Computed values

We ran optB88-vdW//r²SCAN+rVV10 on the reaction O-H* + RuCp2 → O-Ru(C5H5)* + CpH (RuCp2 = bis(cyclopentadienyl)ruthenium) on (101) surface of α-cristobalite SiO2 with 4.9 single Si-OH groups per nm² (supercell area of 1.63 nm²) (remark: r2SCAN+rVV10 missed its lab check on barriers) and found that its activation barrier from the adsorbed state is 1.66 eV and its transition-state energy relative to the separated reactants is 0.72 eV. We ran transition-state theory on optB88-vdW//r²SCAN+rVV10 on the reaction Hf(NEtMe)4 → HfC12H32N4(H)* (in which the surface's O-H bond parts, with what it took from the surface in brackets; Hf(NEtMe)4 = tetrakis(ethylmethylamido)hafnium) at a full inhibitor layer of ethanol (bound by EtOH + OH* → C2H5O* + H2O; 5.9 per nm²), less one molecule per cell, on a-HfO2 with an OH site density of 6.7 sites/nm² (10 Pa gas pressure, 1.19 nm² cell) (remark: not checked against measurements; a product has no bond to the surface, and might desorb; an unconfirmed saddle; crowded by its periodic images; one patch of a glass that a learned potential made; the product can fall back, so it assumes a further step that takes 1 s; with estimated vibrations) and found that its log10 of the site-normalized net reaction rate in s⁻¹ at 150 °C, with competing channels neglected is -10.3, its log10 of the site-normalized net reaction rate in s⁻¹ at 250 °C, with competing channels neglected is -11.8 and its log10 of the site-normalized net reaction rate in s⁻¹ at 350 °C, with competing channels neglected is -12.9.